When La2Ga3Si in Fmmm, no. 69 is calculated with r2SCAN, the mean Bader charge (La) is 1.42 e, the mean Bader charge (Ga) is -0.64 e and the mean Bader charge (Si) is -0.92 e.
When Ru5Zn2B4 in Pbam, no. 55 is calculated with r2SCAN, the formation energy is -0.26 eV/atom.
We ran r2SCAN on Nb3V8Sb in P3m1, no. 156 and found that its resistivity times mean free path along worst axis is 37.2 ×10⁻¹⁶ Ω m².
When NiAu3As8 in R-3, no. 148 is calculated with r2SCAN, the reflectance (450 nm) is 59 %, the reflectance (550 nm) is 59 %, the reflectance (633 nm) is 57 % and the reflectance (650 nm) is 57 %.
We ran r2SCAN on Ti3ZnIn in C2/m, no. 12 and found that its largest spin moment within a sphere is 0.87 μB.
We ran r2SCAN on NbAu8 in I4/mmm, no. 139 and found that its states at the Fermi level is 0.41 per eV per atom.
When YPd9Ag2 in P4/mmm, no. 123 is calculated with r2SCAN, the formation energy is -0.31 eV/atom.
We ran r2SCAN on vanadium metal in Fd-3m, no. 227 and found that its permittivity at 633 nm (ε1) is -4.6 and its permittivity at 633 nm (ε2) is 50.
We ran r2SCAN+rVV10 on C8H7IO in Cc, no. 9 and found that its mean Bader basin volume (C) is 10.2 Å³, its mean Bader basin volume (H) is 6.3 Å³, its mean Bader basin volume (O) is 18.5 Å³ and its mean Bader basin volume (I) is 45.5 Å³.
We ran HSE06 on CaAg2SnF8 in P2/m, no. 10 and found that its theoretical band gap is 3.23 eV.
When recoil-free γ-ray resonance absorption by ruthenium-99 in ScNiRu in Imma, no. 74 is calculated with r2SCAN, the isomer shift against Ru metal (Ru) is 0.24 mm/s, the quadrupole coupling (Ru) is -0.50 mm/s, the field gradient Vzz (Ru) is -6.45 ×10²¹ V/m² and the field gradient's asymmetry (Ru) is 0.72.
We ran r2SCAN on Sc3NbPd12 in P4/mmm, no. 123 and found that its mean interband ε2 from 800 to 2500 nm is 18.
We ran r2SCAN+rVV10 on defect stannite cadmium indium telluride and found that its electron mass (in the ab plane) is 0.13 m_e and its electron mass (along c) is 0.16 m_e. Experiment gives CdIn2Te4 (I-4) an electron mass of 0.15 m_e (approximate, nearly independent of composition across the CdIn2Se4-CdIn2Te4 alloys, thermoelectric power) and an electron mass of 0.15 m_e (approximate, thermoelectric power).
When Cs2Tb6N2Te7 in C2/m, no. 12 is calculated with HSE06 (remark: 4f levels left out), the theoretical least direct gap is 1.50 eV, the theoretical band gap with spin-orbit coupling is 1.23 eV and the theoretical least direct gap with spin-orbit coupling is 1.36 eV.
We ran r2SCAN+rVV10 shifted to the HSE06 gap on CuAlIBr3 in P1 and found that its onset of direct absorption at 1 per μm is 4.21 eV, its theoretical onset above band gap is 0.14 eV, its onset of direct absorption at 10 per μm is 5.02 eV, its direct absorption at 589 nm is 0.00 per μm and its efficiency of an ideal solar cell 0.5 μm thick by direct absorption is 0.0 %.
When TiPd5Sb in P4/mmm, no. 123 is calculated with r2SCAN, the mean Bader basin volume (Ti) is 9.7 Å³, the mean Bader basin volume (Pd) is 17.4 Å³ and the mean Bader basin volume (Sb) is 20.3 Å³.